{"compound": "underdense amorphous InGaZnO4 of density 4.75 g/cm³", "system": "Zn atom (bonded to 4 O; 2.71 Å from the defect) at interstitial H (charge -1; as a hydroxyl; nearest metals In at 2.6 Å, Zn at 2.7 Å, In at 2.7 Å, Ga at 3.0 Å and Ga at 3.1 Å)", "method": "r2SCAN", "remark": "such values missed their lab check; a learned potential made the glass; metals trap two of the electrons, and in HSE06 such forms are almost never as stable as charge +1", "nuclear quadrupole coupling constant C_Q of ⁶⁷Zn [MHz]": 43.4, "EFG tensor asymmetry": 0.44}